First-principles data

[r2SCAN ΔSCF on r2SCAN+rVV10 geometries] α-cristobalite SiO2(101) slab with single (Q3) silanols at a coverage of 4.9 nm⁻², O atom (in C9H24HfN3O3; bonded to O and C; accepting 2 H bonds from O) of the adsorbed product of the step O-Hf(NEtMe)3* + O3 → O-Hf(NEtMe)2(NMeCHMe-OOOH)* (earlier: Hf(NEtMe)4 binds at O-H and loses NEtMe as HNEtMe), coverage 0.61 per nm² (remark: its lab check passed, but had no case like this; the product may have lower forms; less sure, as electrons probably drifted into a level that the hole pulls down): O 1s XPS binding energy referred to the vacuum level of the surface before adsorption and calibrated to a single measured peak = 538.19 eV, O 1s BE shift from the substrate signal = 0.22 eV, relaxation contribution to the O 1s chemical shift with respect to the substrate peak = -1.42 eV